With DFT (PBEsol), we obtain for a neutral molybdenum vacancy (V_Mo) in C₂CrMo (space group #164) (36 atoms per supercell) a mean outward relaxation of the nearest neighbours around the defect of 0.038 Å and a maximum host-atom displacement Δr_max of 0.069 Å. Calculations on beta1-AlCu₃ with r2SCAN meta-GGA (remark: doubtful: it includes the strain energy of another functional's geometry) yield a formation enthalpy of -0.2 eV/atom. Experimentally, AlCu3 (phase not stated) has a formation enthalpy of -0.182 eV/atom (298 K).